Within r2SCAN, BaFeN3 (Cmcm) is found to have an E_f of -0.5 eV per atom.
Within r2SCAN, KMnHfS3 (Cmcm) is found to have a DOS at EF of 0.21 per eV per atom.
Ti2IrPd (P4/mmm) was studied in r2SCAN, where its free-carrier plasma energy without interband screening equals 4.76 eV, its smallest eigenvalue of the unscreened plasma frequency tensor equals 4.69 eV, its lowest-energy plasmon equals 11.81 eV, its localized surface plasmon resonance quality factor −ε1/ε2 at 633 nm equals 0.18, its solar absorptivity of the opaque material equals 39 % and its visible transmittance T_vis at a film thickness of 10 nm equals 23 %.
Within r2SCAN, U2RhIn8 (P4/mmm) is found to have a U 6d partial density of states at the Fermi level per eV per U atom of 0.42, a U 5f partial density of states at the Fermi level per eV per U atom of 0.59, a Rh 4d partial density of states at the Fermi level per eV per Rh atom of 0.37, an In 5s partial density of states at the Fermi level per eV per In atom of 0.044 and an In 5p partial density of states at the Fermi level per eV per In atom of 0.20.
Within r2SCAN, Li5OsO6 (C2/m) is found to have an elastic tensor component C11 of 193 GPa, an elastic tensor component C12 of 53.2 GPa, an elastic tensor component C13 of 32.0 GPa, an elastic tensor component C22 of 196 GPa, an elastic tensor component C23 of 39.2 GPa and an elastic tensor component C33 of 216 GPa.
SrCr2O4 (P21/m) was studied in r²SCAN+U, where its average Bader volume of Sr equals 16.9 Å^3, its average Bader volume of Cr equals 7.7 Å^3 and its average Bader volume of O equals 13.0 Å^3.
Fr3TeSe (P-6) was studied in r²SCAN+rVV10, where its Te 5s orbital occupancy per atom equals 1.9, its occupied Te 5s band centre relative to the VBM equals -9.18 eV, its Te 5p orbital occupancy per atom equals 5.3, its occupied Te 5p band centre relative to the VBM equals -0.54 eV, its Se 4p orbital occupancy per atom equals 4.8 and its occupied Se 4p band centre relative to the VBM equals -1.70 eV.
Within r²SCAN+U, SrAgCrF6 (P2_1/c) is found to have an effective electron mass at 16° to the [101] direction of 0.95 m_e, an electron effective mass along b of 1.0 m_e and an effective electron mass at 14° to the [10−1] direction of 1.1 m_e.
C20H8N2S4 (P2_1/c) was studied in r²SCAN+rVV10, where its E_f equals 0.1 eV per atom.
TaPtTe2 (P21/c) was studied in r²SCAN+rVV10, where its calculated band gap with SOC equals 0.00 eV.
Cs3ErSc2Te6 (C2/m) was studied in r²SCAN+rVV10 (remark: 4f levels left out), where its calculated minimum direct band gap equals 1.76 eV, its calculated band gap with SOC equals 0.92 eV and its calculated lowest direct bandgap including spin-orbit interaction equals 1.47 eV.
Within r2SCAN, CaTiN2 (R-3m) is found to have an E_f of -1.6 eV per atom.